crystal; space group; method; phonon energy below which half of the resistivity at 77 K lies [meV]
YPdGa; Pnma; r²SCAN; 10